Computed values

Within HSE06, Rh$_{3}$Al [P6$_{3}$/mmc] is found to have an E$_{form}$ of -0.63 eV per atom.